{"compound": "F1 Na3 Te1", "space_group": "P6₃/mmc", "method": "r2SCAN", "density [g/cm³]": 3.49, "energy above competing phases [meV/atom]": 3, "cohesive energy [eV/atom]": 3.13}
{"compound": "Rb2 Se3", "space_group": "Cmc2₁", "method": "r2SCAN", "density [g/cm³]": 3.93, "energy above competing phases [meV/atom]": -39, "cohesive energy [eV/atom]": 2.78}
{"compound": "theta-Al2O3", "space_group": "C2/m", "method": "r2SCAN", "density [g/cm³]": 3.62, "energy above competing phases [meV/atom]": 20, "cohesive energy [eV/atom]": 6.43, "measured": "density 3.56 g/cm³ (θ, monoclinic); Al2O3 (phase not stated): cohesive energy 6.378 eV per atom (atomization enthalpy at 298 K, from tabulated formation and atomization enthalpies, thermochemical cycle)"}
{"compound": "Gd2 I4 Se2 Sn1", "space_group": "P3̄m1", "method": "r2SCAN+rVV10", "density [g/cm³]": 5.52, "energy above competing phases [meV/atom]": 38, "cohesive energy [eV/atom]": 4.00}